DFT results

GGA-PBEsol predicts that the neutral point defect V_I (6-fold site) in ordered Cs0.5Li0.5I (P4/nmm, #129) (64-atom cell, from the pure elements) has a ΔE_f of 3.7 eV. HSE06 hybrid DFT gives the neutral point defect V_Hf (site 1 of 3) in Hf5ZrRu6 (Cmmm, #65) (36-atom cell) an electronic DOS in a window of about ±0.4 eV centered on the Fermi energy of 0.207 states/eV per atom. r2SCAN meta-GGA predicts that LaYBi (0 0 1) (I4/mmm, #139) (8.9 Å film) has an average nearest-neighbour interatomic distance of 3.221 Å, a slab thickness between the outermost nuclei of 5.960 Å and a min. internuclear distance of 3.215 Å. GGA-PBEsol gives a neutral N vacancy (site 5 of 6) in HfZrTi4N6 (P3m1) (48-atom cell, from the pure elements) a ΔE_f of 2.8 eV. PET-OMat-S (machine-learned potential) predicts that Hf6Al2N (Fm-3m, #225) has a bulk modulus B_0 of 132 GPa. SevenNet-0 (machine-learned potential) gives ordered CdPbP0.5As1.5 (C2, #5) a cell volume per atom of 30 Å³/atom. HISS+SOC predicts that the (100) surface of TaGeSb (P4/nmm) (5.6 Å film) (remark: doubtful: it includes the strain energy of another functional's geometry) has an E_surf of 1.8 J m⁻². r2SCAN meta-GGA predicts that CASN (CaAlSiN3) (P21, #4) has a cell volume per atom of 12 Å³/atom.